Co4Fe2AlGa (P4/mmm) (1 + 1 superlattice) was studied in LDA, where its B$_{0}$ equals 231 GPa.
Within BEEF-vdW, Rb$_{2}$SrCaAsP (No. 25) (1:1 superlattice) is found to have a B$_{0}$ of 20 GPa.
Fe3Pt4Ni (I4/mmm) was studied in MACE-MPA-0 (machine-learned potential), where its B$_{0}$ equals 210 GPa.
CuInSe2 (P-4m2) was studied in PBEsol+D3(BJ), where its B$_{0}$ equals 70 GPa. In experiments on CuInSe2 (chalcopyrite, I-42d), the bulk modulus is 53.6 GPa.
intermetallic AgCu$_{2}$InBi$_{2}$ (No. 115) was studied in PET-OMat-S (machine-learned potential), where its B$_{0}$ equals 59 GPa.
Within PET-OMat-S (machine-learned potential), ScNbCN (No. 187) (2:2 superlattice) is found to have a B$_{0}$ of 228 GPa.
GdLuO$_{3}$ (gadolinium lutetium oxide) (No. 164) (2:2 superlattice) was studied in MACE-MPA-0 (machine-learned potential), where its B$_{0}$ equals 155 GPa.
intermetallic Co$_{2}$PtNi$_{3}$ (No. 38) was studied in SevenNet-0 (machine-learned potential), where its B$_{0}$ equals 234 GPa.
HgGeS (No. 59) was studied in PET-OMAD-S+D3(BJ) (machine-learned potential), where its B$_{0}$ equals 39 GPa.
Within EAM (force field), intermetallic Ta$_{2}$WTi (No. 123) is found to have a B$_{0}$ of 185 GPa.
Within GGA-PBEsol, hcp Au is found to have a B$_{0}$ of 173 GPa. When Au (Fm-3m) is measured, the bulk modulus is 169 GPa (298 K).
intermetallic V$_{3}$Mo$_{3}$Sn$_{2}$ (No. 148) (2:2 superlattice) was studied in GGA-PBEsol, where its B$_{0}$ equals 209 GPa.
Within PET-OMAD-S (machine-learned potential), CuCNSe (No. 160) is found to have a B$_{0}$ of 46 GPa.
Within BLYP, InBiSe$_{2}$ (indium bismuth selenide) (No. 166) is found to have a B$_{0}$ of 30 GPa.
Within r²SCAN, ordered In$_{0.5}$Ga$_{0.5}$P (No. 156) (3:3 superlattice) is found to have a B$_{0}$ of 75 GPa.
LaPd$_{2}$SbP (No. 129) was studied in PET-OMat-S (machine-learned potential), where its B$_{0}$ equals 103 GPa.
ordered HgSe$_{0.5}$S$_{0.5}$ (No. 115) (1:1 superlattice) was studied in Stillinger-Weber (force field), where its B$_{0}$ equals 59 GPa.
Within GGA-PBEsol, intermetallic LaCoGa$_{2}$Bi (No. 123) is found to have a B$_{0}$ of 76 GPa.
Within GGA-PBEsol, ordered InSb$_{0.5}$As$_{0.5}$ (No. 129) (2:2 superlattice) is found to have a B$_{0}$ of 62 GPa.
intermetallic PdCd$_{2}$Cu$_{2}$Au$_{2}$ (No. 6) (2:2 superlattice) was studied in PET-MAD-S 1.6 (machine-learned potential), where its B$_{0}$ equals 102 GPa.
Within PET-MAD-S 1.6 (machine-learned potential), BaSr$_{3}$In$_{4}$As$_{2}$P$_{2}$ (No. 8) (2:2 superlattice) is found to have a B$_{0}$ of 35 GPa.
Within SevenNet-l3i5 (machine-learned potential), YTaO4 (Cmc21) is found to have a B$_{0}$ of 105 GPa.
Ba$_{2}$CuAgSb$_{2}$ (barium copper silver antimonide) (No. 187) (1:1 superlattice) was studied in PBEsol+D3(BJ), where its B$_{0}$ equals 54 GPa.
Pt2Mo-type VNi$_{2}$ was studied in HSE, where its B$_{0}$ equals 236 GPa.
Within PET-MAD-S 1.6 (machine-learned potential), In$_{4}$HgSeS$_{2}$ (No. 10) is found to have a B$_{0}$ of 46 GPa.
B4 ZnO was studied in r²SCAN, where its B$_{0}$ equals 150 GPa. In experiments on it, the bulk modulus is 139.4 GPa (zincite, polycrystal, 298 K, adiabatic, 99% dense, ultrasonic interferometry).
Within PET-MAD-S 1.6 (machine-learned potential), AgCu3Au3In (P-6m2) (1 + 1 superlattice) is found to have a B$_{0}$ of 112 GPa.
ordered AlAs$_{0.5}$P$_{0.5}$ (No. 187) (1:1 superlattice) was studied in GFN1-xTB (tight binding), where its B$_{0}$ equals 84 GPa.
Within optB88-vdW, tetragonal SiS2 (I-42d) is found to have a B$_{0}$ of 34 GPa.
Within PET-MAD-S 1.6 (machine-learned potential), intermetallic NbAu$_{4}$Ag (No. 123) is found to have a B$_{0}$ of 127 GPa.
Within PET-OMat-S (machine-learned potential), intermetallic Y$_{2}$PdAl (No. 38) is found to have a B$_{0}$ of 65 GPa.
Within GGA-PBEsol, Mg$_{2}$HgAs$_{2}$ (magnesium mercury arsenide) (No. 156) is found to have a B$_{0}$ of 59 GPa.